We ran r²SCAN+U on FeGa2GeO6 (space group C2/c) and found that its elastic stiffness constant C44 is 86.9 GPa, its elastic stiffness constant C55 is 73.5 GPa, its elastic stiffness constant C66 is 49.2 GPa, its elastic stiffness constant C15 is 7.2 GPa, its elastic stiffness constant C25 is 27.6 GPa and its elastic stiffness constant C35 is -15.7 GPa. When Cd3CeP3 (space group P63/mmc) is calculated with r²SCAN, the density of states effective mass for electrons is 14 m₀, the effective density of states for electrons at T = 300 K is 1.3e+21 cm⁻³, the E(next same-spin CB) − E(lowest CB) is 0.00 eV, the hole DOS effective mass is 19 m₀, the Nv at 300 K is 2.1e+21 cm⁻³ and the ΔE to next VB (same spin) is 0.00 eV. When Sc4Ir2CuZn (space group R-3m) is calculated with r²SCAN, the rigidity modulus is 47.8 GPa, the Young's modulus is 128 GPa, the Poisson's ratio σ is 0.34, the density is 8.45 g/cm3, the inverse volume compressibility is 131 GPa and the universal anisotropy factor AU is 0.51. When BiRu2Y5 (space group I4/mcm) is calculated with r²SCAN, the absorptive part ε2 of the interband dielectric function averaged from 800 to 2500 nm is 34. We ran r²SCAN+rVV10 on C8H2N10O9 (space group Fdd2) and found that its calculated direct gap Eg^dir is 2.92 eV. When Na2PmPuTe4 (space group P2/m) is calculated with r²SCAN+rVV10, the m*h,b is 0.29 m₀, the hole effective mass at 4° from the a axis is 0.72 m₀ and the hole eff. mass (4° from ab-plane normal) is 3.9 m₀. When CuIn2MnRh4 (space group P4/mmm) is calculated with r²SCAN, the unscreened plasma frequency is 4.12 eV, the root-mean-square Fermi velocity is 4.05 ×10⁵ m/s, the ρ·λ is 12.9 ×10⁻¹⁶ Ω m², the ωp,min is 3.96 eV, the highest plasma frequency ωp in any direction is 4.19 eV and the best-axis ρλ is 12.5 ×10⁻¹⁶ Ω m². When β-H3KSi is calculated with HSE06, the calculated energy gap is 3.24 eV. When CaSb2Sn2 (space group R-3m) is calculated with r²SCAN+rVV10, the DOS at EF with SOC is 0.06 per eV per atom. When Ni6Ti7 (space group R-3m) is calculated with r²SCAN, the logarithmic volume derivative of the magnetic moment is 3.37 and the inverse volume compressibility is 164 GPa. We ran r²SCAN+rVV10 on BiCe2Cs3Se6 (space group C2/m) and found that its electron effective mass m* is 32.00 m₀. We ran r²SCAN on Ge3HfRu3Sc2 (space group Amm2) and found that its DOS at EF with SOC is 0.37 per eV per atom. When Ta4Nb2W5 (space group P-1) is calculated with r²SCAN, the ratio of absorption cross-section to particle volume for a small sphere suspended in water at wavelengths of 400 to 700 nm is 13 μm²/μm³ and the ratio of absorption cross-section to particle volume for a small sphere suspended in water at wavelengths of 700 to 1350 nm is 4.8 μm²/μm³. We ran r²SCAN+rVV10 on BiIn4Te2 (space group C2/m) and found that its band center ε_6p − EF of occupied Bi states is -2.84 eV, its 5s orbital population per Te atom (occupied states) is 1.7, its band center ε_5s − EF of occupied Te states is -11.68 eV, its 5p orbital population per Te atom (occupied states) is 4.2 and its band center ε_5p − EF of occupied Te states is -3.27 eV. We ran r²SCAN shifted to the HSE06 gap on CaO5Se2 (space group C2/c) and found that its long-wavelength refractive index is 1.81, its optical dielectric constant is 3.29, its n(589 nm) is 1.85, its birefringence in the long-wavelength limit is 0.225, its birefringence value (Δn) at λ = 589 nm is 0.255 and its V-number is 31. When C13H12Cl2O5 (space group P21) is calculated with r²SCAN+rVV10, the electron effective mass m* is 4.80 m₀.